DFT results

* WS2, two-dimensional structure, uniaxial ε = +0.5% along the shortest lattice translation: GFN1-xTB (tight binding) total energy per atom referenced to zero strain 0.255 meV per atom, uniaxial membrane stress (negative in compression) 0.547 N/m
* YbNiSb (space group F-43m), +2.4% biaxial strain in the (001) plane: DFT (PBEsol) total energy per atom referenced to zero strain 13.17 meV per atom, average in-plane stress (tensile positive) 4.138 GPa
* NaAuTe (space group P6_3/mmc, #194), uniaxial strain ε = -1% along [0001]: vdW-DF total energy per atom referenced to zero strain 0.166 meV per atom, uniaxial stress (tension positive) -0.227 GPa
* Ga5AlP6 (space group C222, #21), ε_biax = -1.2% in the (001) plane: GFN1-xTB (tight binding) total energy per atom referenced to zero strain 2.172 meV per atom, average in-plane stress (tensile positive) -1.329 GPa